Crystal & Symmetry & Case & Theory & Result \\
\hline
RaCu2O3 & I41/amd & - & LDA+U, by the generalised Bloch theorem & pitch length of the magnetic spiral calculated with the generalized Bloch theorem 10 angstrom \\
CaMg4Te5 & C2/m & - & r²SCAN+rVV10 & crystallographic density D$_{x}$ 4.74 g/cc; energy relative to competing phases 41 meV/atom; E$_{coh}$ 3.37 eV/atom \\
tetragonal Mn$_{2}$Co$_{4}$SbAs & P4/mmm & (112) slab & r2SCAN meta-GGA & surface formation energy 1.54 J/m² \\
trigonal ScMnInBi$_{3}$ & P$\bar{3}$m1 & - & r²SCAN+rVV10 & V/N 28.4 A^3/atom \\
CoPdGa & Pnma & - & r2SCAN meta-GGA & bulk modulus 153 GPa \\
Fe5NiRh3Ga & Amm2 & - & r2SCAN meta-GGA & G 68 GPa; Young's modulus E 182 GPa \\
orthorhombic NiIr$_{2}$O$_{5}$ & Pmn2$_{1}$ & - & r²SCAN+U & crystallographic density D$_{x}$ 10.50 g/cc; energy relative to competing phases 46 meV/atom; density of states at the Fermi energy 0.35 per eV per atom \\
trigonal ZrNb$_{3}$Mn$_{6}$Si$_{2}$ & P3m1 & - & r2SCAN meta-GGA & largest local moment 2.65 μ_B; volume magnetization μ$_{0M}$ 0.00 T; abs(P(E$_{F}$)) 0.00 % \\
triclinic TiV$_{2}$S$_{7}$ & P$\bar{1}$ & - & r²SCAN+rVV10 & formation enthalpy -1.08 eV/atom \\
rocksalt tin antimonide & - & - & the relaxation of a second structure type (r²SCAN+rVV10) & ΔE$_{g}$^DFT (initial phase → ZB phase) 0.00 eV; relative change in volume on going to the zincblende phase 37.7 % \\
Bi2Mg8Te5 & C2 & (11-2) surface & r²SCAN+rVV10 & surface formation energy 0.51 J/m² \\
triclinic GeSiN$_{2}$S & P$\bar{1}$ & - & r²SCAN+rVV10 & V/N 14.9 A^3/atom \\
monoclinic magnesium metaborate (MgB$_{2}$O$_{4}$) & C2/c & - & r2SCAN meta-GGA & formation enthalpy -2.72 eV/atom \\
triclinic Ir$_{2}$WTe$_{6}$ & P$\bar{1}$ & - & r²SCAN+rVV10 & crystallographic density D$_{x}$ 9.82 g/cc; energy relative to competing phases 66 meV/atom; E$_{coh}$ 4.49 eV/atom; density of states at the Fermi energy 0.41 per eV per atom \\
orthorhombic Ti$_{2}$CN$_{4}$ & Pnma & - & r²SCAN+rVV10 & magnetization M 0.00 Bohr magnetons per atom \\
triclinic WP$_{2}$Se$_{7}$ & P$\bar{1}$ & - & r²SCAN+rVV10 & magnetization M 0.00 Bohr magnetons per atom \\